DFT results

We ran HSE06 on ordered Mg<sub>0.5</sub>Zn<sub>0.5</sub>S (Cm, #8) and found that its calculated band gap is 3.8 eV. When ordered Ba<sub>0.5</sub>Sr<sub>0.5</sub>Ga<sub>2</sub>Te<sub>4</sub> (C222, #21) is calculated with HSE06, the calculated band gap is 1.3 eV.